Computed values

C diffusion along the Σ13 (31-40)[0001] symmetric tilt grain boundary in hcp Ru
functional: r2SCAN
remark: this method missed its lab check
energy of the segregated solute minus that at its most stable site in bulk Ru: -1.22 eV